Simulation summary

Compound  Symmetry  System  Theory  Result
YZrF6 (yttrium zirconium fluoride)  Fm-3m, cubic  ε = +1.5% along [110], all other strain components zero  HSE06  mean density of states in a window of roughly ±0.2 eV centred on EF 0.553 states/eV per atom; strain-induced change in total energy -7.889 meV/atom; uniaxial stress (tension positive) 1.088 GPa
Nb6CuAg3  Amm2  -  HSE06  atomic volume 17.2 Å3/atom